Crystal & Space group & Functional & Average volume per atom [Å^3/atom] \\
\hline
CuAlSeS & Cc, #9 & DFT (PBEsol) & 20 \\